Crystal & Symmetry & System & Theory & Result \\
\hline
LuMgPd2 & Fm-3m, No. 225 & wavelength: 633, thickness: 10 & PBEsol & least plasma energy over polarisations 6.78 eV; reflectance at 633 nm 54 %; plasmonic quality −ε1/ε2 at 633 nm 0.68; lightness L* 79; redness a* -8; yellowness b* 23 \\
Y5Se4 & I4/m, No. 87 & wavelength: 633, thickness: 10 & PBEsol & least plasma energy over polarisations 3.22 eV; reflectance at 633 nm 57 %; plasmonic quality −ε1/ε2 at 633 nm 0.62; lightness L* 75; redness a* 3; yellowness b* 8 \\
MgHf2N3 & P-3m1 & wavelength: 633, thickness: 10 & PBEsol & least plasma energy over polarisations 2.46 eV; width of the clear window above the lowest plasmon 0.00 eV; reflectance at 633 nm 34 %; plasmonic quality −ε1/ε2 at 633 nm 0.12; lightness L* 56; redness a* 14 \\
Pd2BeAl & Fm-3m & wavelength: 633, thickness: 10 & PBEsol & least plasma energy over polarisations 8.11 eV; ratio of the second-greatest to the greatest of the three principal plasma energies 1; reflectance at 633 nm 75 %; plasmonic quality −ε1/ε2 at 633 nm 1.90; lightness L* 81; redness a* 5 \\
Ca4ZrPt2Ag2 & I4/mmm & wavelength: 633, thickness: 10 & PBEsol & least plasma energy over polarisations 2.79 eV; ratio of the second-greatest to the greatest of the three principal plasma energies 1; reflectance at 633 nm 63 %; plasmonic quality −ε1/ε2 at 633 nm 0.84; lightness L* 79; redness a* 4 \\
Li6Cd5 & Ibam, No. 72 & wavelength: 633, thickness: 10 & PBEsol & least plasma energy over polarisations 4.15 eV; ratio of the second-greatest to the greatest of the three principal plasma energies 0.90; reflectance at 633 nm 80 %; plasmonic quality −ε1/ε2 at 633 nm 1.67; lightness L* 91; redness a* 0.00 \\
Zr6RuTe2 & P-62m, No. 189 & wavelength: 633, thickness: 10 & r²SCAN & least plasma energy over polarisations 2.14 eV; ratio of the second-greatest to the greatest of the three principal plasma energies 0.40; reflectance at 633 nm 54 %; plasmonic quality −ε1/ε2 at 633 nm 0.00; lightness L* 79; redness a* 0.00 \\
PdBe5 & F-43m, No. 216 & wavelength: 633, thickness: 10 & r²SCAN & least plasma energy over polarisations 3.27 eV; ratio of the second-greatest to the greatest of the three principal plasma energies 1; reflectance at 633 nm 53 %; plasmonic quality −ε1/ε2 at 633 nm 0.00; lightness L* 77; redness a* -1 \\
Rb5Bi4 & C2/m, No. 12 & - & r²SCAN+rVV10 & least plasma energy over polarisations 0.35 eV; share of sunlight that a flat surface absorbs 73 %; plasmonic quality −ε1/ε2 at 555 nm 0.00; reflectance at 555 nm 23 %; transmittance of daylight through a film 10 nm thick 54 %; contrast of the reflectance between polarisations at 555 nm 15 points \\
SrOsO3 & Pnma & - & r²SCAN & least plasma energy over polarisations 3.10 eV; share of sunlight that a flat surface absorbs 65 %; plasmonic quality −ε1/ε2 at 633 nm 0.00; reflectance at 633 nm 14 %; transmittance of daylight through a film 10 nm thick 76 %; contrast of the reflectance between polarisations at 633 nm 1 points \\
Li2RhBi & F-43m, No. 216 & wavelength: 633, thickness: 10 & PBEsol & least plasma energy over polarisations 5.99 eV; ratio of the second-greatest to the greatest of the three principal plasma energies 1; width of the clear window above the lowest plasmon 0.00 eV; reflectance at 633 nm 51 %; plasmonic quality −ε1/ε2 at 633 nm 0.38; lightness L* 75 \\
1T-lithium titanium disulfide & - & wavelength: 633, thickness: 10 & PBE & least plasma energy over polarisations 1.68 eV; width of the clear window above the lowest plasmon 0.00 eV; reflectance at 633 nm 38 %; plasmonic quality −ε1/ε2 at 633 nm 0.00; lightness L* 59; redness a* 11 \\